{"compound": "2H-MoS2", "system": "interstitial H (H_{i}), 2H phase, experimental lattice parameters, -1 charge state, Cs symmetry", "method": "DFT-r2SCAN", "bond length H-S (at the defect) [Å]": 1.434, "net spin moment [μB]": 0}
{"compound": "zinc blende ZnS", "space_group": "F-43m", "system": "Na on the Zn site complexed with interstitial H (Na_{Zn}–H_{i}), defect charge 0, point group C3v", "method": "DFT-r2SCAN", "bond length H-S (at the defect, 64-site cell, one k-point) [Å]": 1.351, "mean distance from Na to 3 S neighbours (for the defect's Na, 64-site cell, one k-point) [Å]": 2.528, "net spin moment [μB]": 0}